Simulation summary

orthorhombic Hf2Ba2O5S (#47), 3 GPa by PBE => largest O–ligand distance in the first coordination shell 2.364 Å, relative volume change -2.216 %